Calculated properties

trigonal TiVS2 (P-31m, trigonal) was studied in r2SCAN, where its volume equals 14.1 Å³/atom. tetragonal ordered Zn0.5Cd0.5Te (P-4m2, tetragonal) (+1.5% uniaxial strain parallel to [110]) was studied in PET-OMat-S (machine-learned potential), where its volume equals 33.0 Å³/atom.